| Crystal | Symmetry | System | Theory | Remark | Result | measured |
|---|---|---|---|---|---|---|
| Ga2SeS | P-3m1 | sheet, 1 layer | PBE+D3(BJ) | doubtful | electron affinity 3.9 eV | - |
| gallium aluminum phosphide Ga2AlP3 | No. 119 | (100) surface plane, film 7.7 angstroms in thickness | PBE | - | electron affinity 4.2 eV | - |
| MgCdSe2 | P3m1 | (11-20) surface, 6.5 Å film | PBEsol | - | ionization energy 6.0 eV | - |
| Ga4InP3As2(010) | No. 8 | film 7.9 angstroms in thickness | HSE06@PBE | - | electron affinity 3.8 eV | - |
| CsCl-type CsH | Pm-3m | - | PBE | - | energy of formation -0.1 eV/atom | CsH (fcc, Fm-3m): formation enthalpy = -54.21 kJ/mol |
| argutite (germanium dioxide) | - | (100) surface plane, film 11.1 angstroms in thickness | RPBE | - | electron affinity 6.2 eV | - |
| Hf2S2TeSe | No. 156 | neutral V_S (site 4 of 4), 36-atom simulation cell, with respect to the elemental phases | optB88-vdW | doubtful: it includes the strain energy of another functional's geometry | defect formation energy 4.7 eV | - |
| InAl5As3P3 | No. 1 | - | HSE06 | doubtful: it includes the strain energy of another functional's geometry | energy of mixing from Al5InP6 and Al5InAs6 in the Cm structure 2.864 meV/atom | - |
| Ta2Hf6TeSSe14 | - | isolated sheet | revPBE | doubtful | density of states within about 0.4 eV of the Fermi level 0.309 states/eV per atom | - |
| CdGeSe3 | R3m | - | rVV10 | - | calculated band gap 0.0 eV | - |
| ε-Ti2N | P42/mnm | (001) surface, 6.0 Å film | LDA | - | density of states within about 0.2 eV of the Fermi level 1.024 states/eV per atom | - |
| SnZn2GeO6 | No. 146 | neutral V_Sn, 40-atom simulation cell, with respect to the elemental phases | PBE | - | defect formation energy 8.7 eV | - |
| boron nitride | - | isolated sheet | r²SCAN | - | electron affinity 0.8 eV | - |
| indium(III) bromide | No. 12 | isolated sheet, 1-layer slab | HSE06@PBE | doubtful: the k-points may have missed a band edge, or a crossing of bands | ionization energy 8.1 eV | - |
| NaTl | Pm-3m | (110) surface, 8.1 Å film | PBE | - | density of states within about 0.2 eV of the Fermi level 0.636 states/eV per atom | - |
| calcium monosilicide | - | slab model of the (100) surface, around 11 Å in thickness | PBEsol | - | density of states within about 0.2 eV of the Fermi level 0.543 states/eV per atom | - |
| Mg2GeSiN4 | Pc | neutral N vacancy (site 4 of 4), 32-atom cell, from the pure elements | SevenNet-l3i5 (machine-learned potential) | - | defect formation energy 4.0 eV | - |
| BiSbSeTe2 | No. 8 | neutral H_i, 30-atom simulation cell, with respect to the elemental phases | MACE-MPA-0+D3(BJ) (machine-learned potential) | - | defect formation energy 0.8 eV | - |
| magnesium germanium phosphide | No. 122 | Sb_Mg, on 1 of 8 sublattice sites | PBE | - | lattice constant a 5.892 Å; lattice constant c 10.59 Å; mean distance from the doped site to its 4 nearest neighbours 2.704 Å; change in volume per atom 1.882 % | - |
| Nb3Mo4 intermetallic | No. 12 | (001) surface plane, film 7.1 angstroms in thickness | r²SCAN+rVV10 | doubtful: it includes the strain energy of another functional's geometry | surface energy 3.4 J/m2 | - |
| Fe3Co2Pt | P4/mmm | (110) surface, 5.9 Å film | SevenNet-0 (machine-learned potential) | - | surface energy 2.1 J/m2 | - |
| MoGeSi | No. 107 | neutral Ge_Si, 27-atom simulation cell, with respect to the elemental phases | LDA | doubtful: it includes the strain energy of another functional's geometry | defect formation energy 0.5 eV | - |
| AlN | - | (110) film, about 11 Å thick, with B for the outermost Al | PBE | - | ionization energy 6.7 eV | - |
| HfZrTi2Se8 | P2/m | P substituting for Se (site 3 of 4), 1 in 16 | r²SCAN+rVV10 | - | density of states within about 0.4 eV of the Fermi level 0.230 states/eV per atom | - |